1. Mg5ZnTe6 (magnesium zinc telluride) (P-31m, no. 162): PBEsol+D3(BJ) mean atomic volume 24.8 Å^3/atom
2. Y3Zn2In intermetallic (P4/mmm, no. 123): DFT-LDA mean density of states in a window of roughly ±0.2 eV centred on EF 0.889 states/eV per atom
3. Hg5S3Te2 (I-4m2, no. 119): DFT (PBEsol) Voigt–Reuss–Hill shear modulus 13.91 GPa, Hill-averaged Young's modulus 38.29 GPa, second-order elastic constant C11 78.71 GPa, second-order elastic constant C12 33.56 GPa, second-order elastic constant C13 45.68 GPa, second-order elastic constant C33 57.98 GPa
4. W2Mo2Ge3Si5 (P4mm): optB88-vdW formation enthalpy -0.03 eV/atom